Crystal  Space group  System  Method  Shortest V–O bond length, q = +2 [Å]  V off-site displacement, q = +2 [Å]  Shortest V–O bond length, q = +1 [Å]  V off-site displacement, q = +1 [Å]  Shortest V–O bond length, q = 0 [Å]  V off-site displacement, q = 0 [Å]
MgAl2O4 spinel  Fd-3m  vanadium (V, which isn't a vacancy) on Al's site  HSE06  1.86  0.00  1.90  0.00  1.99  0.00